Computed values

Task: estimate the PBE result for Ti2AgLaO6 (space group P4/mmm) (remark: without LO-TO splitting).
Answer: highest phonon wavenumber at q = 0 (without LO–TO splitting) 715 cm⁻¹